Simulation summary

formula  space group  theory  electrons per atom (filled shells, Cu 3d)  band centre from the valence band top (filled shells, Cu 3d) [eV]  electrons per atom (filled shells, In 5s)  band centre from the valence band top (filled shells, In 5s) [eV]  electrons per atom (filled shells, In 5p)  electrons per atom (filled shells, Zr 4d)
ZrInCuSe₃  Cmcm  DFT-r2SCAN  9.7  -2.66  1.8  -3.53  1.0  2.8